First-principles data

ordered Sr0.2Ca0.8O (C2/m)
functional: r2SCANh
net moment: 0.0 μB/atom